Calculations on NpB4 in No. 127 with r2SCAN yield a net moment of 0.00 μB per atom.

Calculations on HgMo2Te2Se2 in P-3m1 with r²SCAN+rVV10 yield a net moment of 0.00 μB per atom.

With r2SCAN, we obtain for chalcopyrite MgSiN2 a net moment of 0.00 μB per atom.

Calculations on CaSiN2 in No. 33 with r2SCAN yield a net moment of 0.00 μB per atom.

Calculations on TiP2O7 in No. 32 with r²SCAN+rVV10 yield a net moment of 0.00 μB per atom.

With r²SCAN+rVV10, we obtain for CaY4BiSe4 in No. 87 a net moment of 0.00 μB per atom.

Calculations on CrVO2(OH)2 in No. 31 with r²SCAN+rVV10 yield a net moment of 0.62 μB per atom.

Calculations on CsSiCl3 in No. 160 with r²SCAN+rVV10 yield a net moment of 0.00 μB per atom.

With r2SCAN, we obtain for CaB3C3 in R32 a net moment of 0.00 μB per atom.

Calculations on Ba3Mn2O8 in R-3m with r²SCAN+U yield a net moment of 0.00 μB per atom.

Calculations on Ge9Si in No. 44 with r2SCAN yield a net moment of 0.00 μB per atom.

Calculations on Rb3CuSiTe4 in No. 19 with r2SCAN yield a net moment of 0.00 μB per atom.

Calculations on NaLaCo4P4 in No. 123 with r2SCAN (remark: the magnetic order is undecided) yield a net moment of 0.24 μB per atom.

With r²SCAN+rVV10, we obtain for Ta2W3GeSi9 in No. 107 a net moment of 0.00 μB per atom.

With r2SCAN, we obtain for Mn3Al2Si4 in No. 139 (remark: the magnetic order is undecided) a net moment of 0.11 μB per atom.

With PBEsol, we obtain for LuPd2Ag2 in Cmmm a net moment of 0.00 μB per atom.